Simulation summary

| Compound | Space group | System | Method | Result |
|---|---|---|---|---|
| Ni2B | I4/mcm, no. 140 | (100) surface, thickness t = 9.9 Å | PBEsol | D(E) averaged from about 0.2 eV below to about 0.2 eV above EF 0.723 states/eV per atom |
| TiSiCO6 | P2, no. 3 | - | LDA+U | effective mass of electrons 2.72 m₀ |